Simulation summary

GW (G0W0 from r2SCAN) predicts that tetragonal Ga2AlAs3 (space group I-4m2, No. 119) (with the lattice vectors of Ga2AlP3) has a calculated band gap of 1.78 eV.
HSEsol gives orthorhombic TiMo2B4 (space group Immm, No. 71) an average volume per atom of 9.2 Å3/atom.